First-principles data

At the DFT-HSE06 level, the (001) surface of tetragonal NiK₂F₄ (I4/mmm) (film thickness 6.5 Å) (remark: not the ground state; doubtful) shows a calculated band gap of 5.3 eV.

At the DSH level, the neutral P vacancy (VP) (4-fold site) in monoclinic SrP₄ (P2₁/c) (30-atom supercell) (remark: doubtful) shows a calculated largest spacing between adjacent energy levels near the Fermi level of 0.720 eV.